{"compound": "gas-phase addition MoO2Br2 + SiH3N(CH3)2 → MoO(N(CH3)2)(SiH3O)Br2", "method": "ωB97X-D3(BJ)", "Hirshfeld charge of the molybdenum atom in the product [e]": 0.83, "Hirshfeld charge of the silicon atom in the product [e]": 0.35}